First-principles data

r2SCAN+rVV10 run on (101) face of alpha-cristobalite SiO2 carrying 4.9 hydroxyls per square nanometre as single silanols, O atom (in H3O2Si; bonded to H and O; accepting an H bond from O, donating an H bond to O) of the adsorbed product of the step O-SiH3* + H2O2 → O-SiH2(OOH)* + H2 (earlier: SiH3(NiPr2) binds at O-H and loses NiPr2 as HNiPr2), coverage 0.61 per nm² (remark: the product may have lower forms) finished: bond length O-H = 0.98 Å, bond length O-O = 1.47 Å, hydrogen-bond length from H to its acceptor (accepted from O) = 1.90 Å, hydrogen-bond length from H to its acceptor (donated to O) = 1.83 Å, height above the adsorbate-free surface's top heavy atom = 1.4 Å
r²SCAN run on Ga-site-doped GaSb (F-43m) with 5.5×10²⁰ Zn atoms per cm³ (3.12% of that sublattice), periodic array of neutral dopants, at the undoped r2SCAN+rVV10 lattice, no spin-orbit coupling (remark: not checked against measurements) finished: shift of the valence band edge on doping (aligned at the host's cores) = 0.066 eV, spectral weight kept by the valence band edge = 99 %, share of the valence band edge on Zn = 1.1 %, shift of the conduction band edge on doping (aligned at the host's cores) = 0.068 eV, spectral weight kept by the conduction band edge = 98 %, share of the conduction band edge on Zn = 0.4 %